First-principles data

formula	system	method	remark	conduction band discontinuity, E_c(GaS) − E_c(polar layer) [eV]	GaS CBM referenced to the vacuum level on the polar-layer side [eV]
monolayer GaS on a polar monolayer of α-In2Se3-type Ga2Te3	2×2 on √3×√3 cells, rotated by 30°, the polar layer strained to fit, the polar layer's dipole towards GaS, which lies on its fourfold side	optB86b-vdW	not checked against measurements	0.460	-4.627